We ran r2SCAN on Na$_2$Ba$_6$Si$_4$O$_{15}$ (P2$_1$/c) and found that its minimum silicon–oxygen bond distance d$_{min}$ is 1.60 Å, its minimum sodium–oxygen bond distance d$_{min}$ is 2.30 Å and its minimum barium–oxygen bond distance d$_{min}$ is 2.55 Å.

We ran r2SCAN+rVV10 on recoil-free γ-ray resonance absorption by antimony-121 in BaBiSb (P2$_1$/m) and found that its antimony isomer shift referenced to InSb is -1.07 mm/s, its Sb quadrupole coupling constant is 19.41 mm/s, its electric field gradient V$_{zz}$ at Sb is -44.3 ×10²¹ V/m² and its electric field gradient asymmetry η at the antimony nucleus is 0.21.

We ran r2SCAN+rVV10 on Cs3Eu2I2Br5 (I4/mmm) and found that its valence-band effective DOS at 300 K is 1.2e+21 cm⁻³ and its spacing between the uppermost valence band and the next one of like spin is 0.00 eV.

When ZrSn(BO3)2 (R-3) is calculated with r2SCAN, the mean Bader basin volume V$_{Bader}$ of Zr is 10.0 Å³, the mean Bader basin volume V$_{Bader}$ of Sn is 19.6 Å³, the mean Bader basin volume V$_{Bader}$ of B is 1.6 Å³ and the mean Bader basin volume V$_{Bader}$ of O is 14.8 Å³.